Task: estimate the DFT (r2SCAN) result for the Mn-C pair (Mn on Cu's site and interstitial C) in Cu (Fm-3m) (108-site supercell, 4.05 Å apart, sharing 1 host neighbour, C beside 6 Cu) (remark: not checked against measurements).
Answer: binding energy (positive for attraction) -0.001 eV

Q: What does RPBE on r2SCAN+rVV10 geometries give for single Rh atom on unsupported 1H-phase MoTe2 monolayer with one Mo atom removed (remark: the same calculation in r2SCAN+rVV10 missed its lab check)?
A: The E_sheet + E_free atom − E_sheet+atom at the most stable site is 7.45 eV, the saddle-point energy for permeation relative to the free atom is -3.58 eV, the most favourable site energy, adatom on the perfect sheet taken as zero is -4.94 eV and the relative energy of the pass-through transition state (zero: adatom on pristine sheet) is -1.07 eV.

Task: estimate the RPBE on r2SCAN+rVV10 geometries result for one W atom on free-standing pristine graphene, at 6% biaxial tension (remark: the same calculation in r2SCAN+rVV10 missed its lab check).
Answer: E_sheet + E_free atom − E_sheet+atom at the most stable site 0.39 eV and saddle-point energy for permeation relative to the free atom 2.04 eV

Q: What does r2SCAN+rVV10 give for single Sn adatom on a free-standing pristine hexagonal SiO2 bilayer (remark: this method missed its lab check)?
A: The E_sheet + E_free atom − E_sheet+atom at the most stable site is 0.30 eV, the saddle-point energy for permeation relative to the free atom is 1.42 eV, the relative energy of the deepest site (zero: Sn atom in its bulk) is 3.09 eV and the ΔETS for passing through the sheet (ref. bulk Sn) is 4.81 eV.

Task: estimate the r2SCAN+rVV10 result for single Fe atom on free-standing graphene with a six-atom vacancy (one ring removed) whose 6 edge atoms are each terminated by one H (remark: this method missed its lab check).
Answer: E_sheet + E_free atom − E_sheet+atom at the most stable site 1.08 eV, relative energy of the deepest site (zero: Fe atom in its bulk) 3.80 eV and most favourable site energy, adatom on the perfect sheet taken as zero -0.42 eV

Q: What does rev-vdW-DF2 on r2SCAN+rVV10 geometries give for Sb adatom on free-standing N-doped monovacancy graphene, with the 3 atoms around the C vacancy replaced by N (remark: the same calculation in r2SCAN+rVV10 missed its lab check)?
A: The E_sheet + E_free atom − E_sheet+atom at the most stable site is 2.61 eV, the saddle-point energy for permeation relative to the free atom is 1.92 eV, the most favourable site energy, adatom on the perfect sheet taken as zero is -2.43 eV and the relative energy of the pass-through transition state (zero: adatom on pristine sheet) is 2.10 eV.

Task: estimate the HSE06+rVV10 on r2SCAN+rVV10 geometries result for single Cs atom on a pristine graphene monolayer without a substrate (remark: the same calculation in r2SCAN+rVV10 missed its lab check).
Answer: E_sheet + E_free atom − E_sheet+atom at the most stable site 1.65 eV and saddle-point energy for permeation relative to the free atom 18.27 eV

Task: estimate the RPBE on rescaled r2SCAN geometries result for a pair of substitutional Ti and P atoms on the Al sublattice of Al (aluminum) (Fm-3m, No. 225) (108-site cell, d_pair = 4.66 Å, site-to-site distance 4.88 Å, 2 host neighbors in common) (remark: the same calculation in r2SCAN missed its lab check on indium's pairs in Cu and Ag; takes r2SCAN's k-mesh correction, which is too large for this functional).
Answer: binding energy (positive for attraction) 0.052 eV

Q: What does rev-vdW-DF2 on r2SCAN+rVV10 geometries give for Ga single atom on pristine 1T-phase PtSe2 monolayer, free-standing (remark: the same calculation in r2SCAN+rVV10 missed its lab check; may not be converged)?
A: The E_sheet + E_free atom − E_sheet+atom at the most stable site is 2.38 eV and the saddle-point energy for permeation relative to the free atom is -0.06 eV.

Task: estimate the RPBE on r2SCAN+rVV10 geometries result for a single W adatom on suspended single-layer 1H-MoS2 containing one S vacancy in its upper face, at 4% biaxial tension (remark: the same calculation in r2SCAN+rVV10 missed its lab check).
Answer: E_sheet + E_free atom − E_sheet+atom at the most stable site 4.88 eV, saddle-point energy for permeation relative to the free atom -2.81 eV, most favourable site energy, adatom on the perfect sheet taken as zero -0.74 eV and relative energy of the pass-through transition state (zero: adatom on pristine sheet) 1.33 eV

Task: estimate the r2SCAN+rVV10 result for Sb single atom on pristine 1T-phase TiS2 monolayer, free-standing (remark: this method missed its lab check).
Answer: E_sheet + E_free atom − E_sheet+atom at the most stable site 1.53 eV, saddle-point energy for permeation relative to the free atom 1.76 eV, relative energy of the deepest site (zero: Sb atom in its bulk) 1.26 eV and ΔETS for passing through the sheet (ref. bulk Sb) 4.55 eV

Task: estimate the RPBE on r2SCAN+rVV10 geometries result for an Pt adatom on free-standing bicrystalline graphene with a pentagon-heptagon tilt boundary, θ = 21.8° (remark: the same calculation in r2SCAN+rVV10 missed its lab check).
Answer: E_sheet + E_free atom − E_sheet+atom at the most stable site 1.68 eV, saddle-point energy for permeation relative to the free atom 2.99 eV, most favourable site energy, adatom on the perfect sheet taken as zero -0.59 eV and relative energy of the pass-through transition state (zero: adatom on pristine sheet) 4.08 eV

Task: estimate the HSE06+rVV10 on r2SCAN+rVV10 geometries result for Zr single atom on pristine 1T-phase SnS2 monolayer, free-standing (remark: the same calculation in r2SCAN+rVV10 missed its lab check; may not be converged).
Answer: E_sheet + E_free atom − E_sheet+atom at the most stable site 8.49 eV and saddle-point energy for permeation relative to the free atom -5.02 eV

Q: What does rev-vdW-DF2 on r2SCAN+rVV10 geometries give for one Hf atom on free-standing monolayer h-BN with a divacancy (remark: the same calculation in r2SCAN+rVV10 missed its lab check)?
A: The E_sheet + E_free atom − E_sheet+atom at the most stable site is 9.23 eV, the saddle-point energy for permeation relative to the free atom is -8.08 eV, the most favourable site energy, adatom on the perfect sheet taken as zero is -8.46 eV and the relative energy of the pass-through transition state (zero: adatom on pristine sheet) is -7.31 eV.

Q: What does rev-vdW-DF2 on r2SCAN+rVV10 geometries give for one Y atom on free-standing graphene with a divacancy whose 4 rim atoms each carry one H (remark: the same calculation in r2SCAN+rVV10 missed its lab check)?
A: The E_sheet + E_free atom − E_sheet+atom at the most stable site is 2.81 eV, the saddle-point energy for permeation relative to the free atom is -0.83 eV, the most favourable site energy, adatom on the perfect sheet taken as zero is -1.11 eV and the relative energy of the pass-through transition state (zero: adatom on pristine sheet) is 0.86 eV.

Task: estimate the HSE06+rVV10 on r2SCAN+rVV10 geometries result for one Zn atom on free-standing monolayer 1H-MoSe2 with a vacancy of one Mo and three of its Se neighbours (cut from the upper face) (remark: the same calculation in r2SCAN+rVV10 missed its lab check).
Answer: E_sheet + E_free atom − E_sheet+atom at the most stable site 1.87 eV, saddle-point energy for permeation relative to the free atom -1.67 eV, most favourable site energy, adatom on the perfect sheet taken as zero -1.64 eV and relative energy of the pass-through transition state (zero: adatom on pristine sheet) -1.44 eV